Simulation summary

r²SCAN+rVV10 on r²SCAN geometries gives ruthenium interstitial in amorphous Y2Si2O7 (in charge state +4, EF = (E_VBM + E_CBM)/2, averaged over the most favourable site per cell) (remark: not checked against measurements; a learned potential made the glass) a dissolution energy with respect to a free Ru atom of -1.45 eV.
DD-PBE0 on HSE06 geometries gives a substitutional germanium impurity at the zirconium site next to a substitutional carbon impurity at the oxygen site in monoclinic ZrO2 (charge +1, spin 1/2, on the O site with 4 Zr at a mean 2.21 Å, about C1 symmetry, nucleus: O with 3 Zr at 2.01 to 2.16 Å, 3.11 Å from the atom with the most spin) (remark: this charge is never the stable one) an isotropic ¹⁷O hyperfine constant A_iso of -3.53 MHz, a ¹⁷O anisotropic hfi parameter (A∥ − a)/2 of -2.28 MHz and a Voronoi atomic spin population ρ of 0.016 electrons.
PBE0-D3(BJ)//ωB97X-D3(BJ) predicts that the gas-phase ion-pair formation e⁻ + CoCp(chd) → Co(chd)⁺ + Cp⁻ + e⁻ (chd: 1,3-cyclohexadiene) (remark: not checked against measurements) has a 0 K thermochemical threshold energy of 8.08 eV.
HSE06 ΔSCF gives a Si atom (bonded to 2 O at 1.64 to 1.66 Å, 1 Si at 2.31 Å and 1 Ge at 2.33 Å; bonded to the added O; 0.8 Å into the Si0.5Ge0.5 from the Si0.5Ge0.5/SiO2 interface at the channel's upper face) at a Si dangling bond (backed by one Ge, one O and one Si) with added OH (charge 0; 0.2 Å into the amorphous SiO2 from the Si0.5Ge0.5/SiO2 interface at the channel's upper face) in a stack of HfO2 with an interfacial layer of SiO2 on Si0.5Ge0.5(001) strained to match silicon (remark: atoms' shifts narrowly missed their lab check; one small model of the interface; the alloy is an ordered stand-in; the frozen core made Si's shifts 12% too large in test molecules) a Si 2p XPS chemical shift relative to the average binding energy inside defect-free Si0.5Ge0.5 of 1.44 eV.
PBEsol on r²SCAN geometries gives Ir migration by the vacancy mechanism in CuAl2 (I4/mcm) (starting from Ir on Al's site and a vacancy of Al, whose lowest pair has Ir moved to Cu's site, rich limits set by the pure elements or spontaneous vacancies, ignoring other compounds) (remark: the same calculation in r2SCAN missed its lab check; a lower, disordered structure isn't counted; diffusion in real samples may be far faster) a diffusion activation energy at the equilibrium vacancy concentration under Cu-rich conditions of 2.03 eV and a diffusion activation energy at the equilibrium vacancy concentration under Al-rich conditions of 2.29 eV.
r²SCAN+rVV10 gives the band of the Mg-O stretch of OH2 bonded to Mg (one mode per cell) at the reacting site before the step Mg-O-H* + HfCl4 → Mg-O-HfCl3* + HCl (earlier: MgCp2 binds at O-H and loses Cp as CpH, then H2O replaces the grafted group's Cp with OH, releasing CpH) on OH-terminated α-cristobalite SiO2(101) with 4.9 single Si-OH groups per nm² (A_cell = 1.6 nm²) (remark: such values missed their lab check in r2SCAN+rVV10; other bonds also changed, which the equation doesn't show; less sure, as it couples to atoms that were held) a harmonic vibrational wavenumber ν̃ of 443 cm⁻¹ and a harmonic frequency with H replaced by D of 433 cm⁻¹.
DFT (PBEsol) predicts that Re_6 cluster on monolayer MoS2 (lowest total energy among the structures sampled, no cluster-surface reaction) (remark: the same calculation in r2SCAN+rVV10 missed its lab check; the intact adatom is only metastable; the program warned about an electronic state) has an adatom detachment energy (one atom, final state an isolated adatom) of 4.16 eV.
rev-vdW-DF2 predicts that HCO on PF3-precovered Rh(111) (3.0 PF3/nm²) (lateral cell area: 1.01 nm²) (remark: this method missed its lab check on clean surfaces) has a reaction energy to form it from the gases CH4, H2O and H2 of 1.19 eV.